Q: What does r²SCAN give for the (20$\bar{2}$1) face of hexagonal CaPt$_{3}$Ga$_{2}$ intermetallic in P6/mmm (terminated by Ga over 3 Pt and, on the other side, terminated by Ca over Ga)?
A: The avg. surface energy γ$_{s}$ is 1.33 J/m2 and the directionally averaged mean tensile surface stress f is 1.5 N/m.

Task: estimate the r2SCAN+rVV10 result for rhombohedral tin sesquioxide (Sn$_{2}$O$_{3}$) in R$\bar{3}$.
Answer: energy cost of exfoliation per unit area (ΔE$_{exf}$) 15.1 meV Å⁻², per-atom exfoliation energy 37 meV/atom and monolayer IP 5.90 eV

Task: estimate the HSE06 result for a V$_{\mathrm{O}}$ center in orthorhombic titanium tin oxide (Ti$_{3}$Sn$_{7}$O$_{20}$) in Cmmm (site 8o at 0.2 0 0.3) (remark: further charges may be stable).
Answer: (2+/0) transition level above the valence band 2.42 eV and (2+/0) transition level below the conduction band 1.28 eV

Q: What does r2SCAN+U give for the (1$\bar{1}$3) face of triclinic iron chromium fluoride (FeCrF$_{5}$) in P$\bar{1}$ (terminated by F over FeCrF$_{3}$)?
A: The E − E$_{VBM}$ of occupied surface states is 0.63 eV, the depth of empty surface states below the conduction band minimum is 0.67 eV and the half the trace of the surface stress tensor (tensile positive) is 0.4 N/m.